When a Cl atom (in ClMoO2; bonded to Mo) of the adsorbed product of the step O-SiMe3* + MoO2Cl2 → O-MoO2Cl* + SiMe3Cl (earlier: SiMe3(NMe2) binds at O-H and loses NMe2 as HNMe2) on α-cristobalite SiO$_2$(101) with 4.9 Q³ silanols/nm² (areal coverage of 0.61 per square nanometer) is calculated with r2SCAN+rVV10 (remark: the product may have lower forms), the bond length Cl-Mo is 2.28 Å and the height above the adsorbate-free surface's top heavy atom is 2.5 Å.
We ran r2SCAN+rVV10 on a Cl atom (in Cl4Mo; bonded to Mo, and to 2 Ni of the surface) of reacted MoCl5 (split into Cl4Mo (on Ni and Si) and Cl (on Si)) on clean NiSi(010) surface (indexed in Pnma with b as the shortest axis) (areal coverage of 0.89 per square nanometer) (remark: the thin slab distorts; the surface is metastable, as it has a lower form; other products may be lower) and found that its bond length Cl-Mo is 2.44 Å, its shortest bond length Cl-Ni (to the surface) is 2.53 Å, its longest bond length Cl-Ni (to the surface) is 2.60 Å and its height above the adsorbate-free surface's top heavy atom is 2.2 Å.
When a Cl atom (in ClMoO2; bonded to Mo) of the adsorbed product of the step O-H* + MoO2Cl2 → O-MoO2Cl* + HCl on OH-terminated m-HfO$_2$(-111) (terminal OH: 2.3 nm⁻², bridging OH: 2.3 nm⁻²) (areal coverage of 0.76 per square nanometer) is calculated with r2SCAN+rVV10 (remark: the product may have lower forms), the bond length Cl-Mo is 2.27 Å and the height above the adsorbate-free surface's top heavy atom is 2.9 Å.
When a Cl atom (in Cl3MoO; bonded to Mo, and to 2 Ru of the surface; one of 2 alike) of the adsorbed product of the step MoOCl4 → MoOCl3* + Cl* on clean Ru(0001) surface (areal coverage of 0.99 per square nanometer) is calculated with r2SCAN+rVV10 (remark: the product may have lower forms), the bond length Cl-Mo is 2.70 Å, the shortest bond length Cl-Ru (to the surface) is 2.57 Å, the longest bond length Cl-Ru (to the surface) is 2.60 Å and the height above the adsorbate-free surface's top heavy atom is 2.2 Å.
When a Cl atom (in ClMo; bonded to Mo, and to 2 W of the surface) of the adsorbed product of the step MoCl3* → MoCl2* + Cl* (earlier: MoCl5 dissociates at its bond to Cl, then the fragment gives Cl to the face) on clean W(110) surface (areal coverage of 0.88 per square nanometer) is calculated with r2SCAN+rVV10 (remark: one Cl had left the Mo atom beforehand, which the equation doesn't show; the product may have lower forms), the bond length Cl-Mo is 2.66 Å, the shortest bond length Cl-W (to the surface) is 2.61 Å, the longest bond length Cl-W (to the surface) is 2.71 Å and the height above the adsorbate-free surface's top heavy atom is 2.3 Å.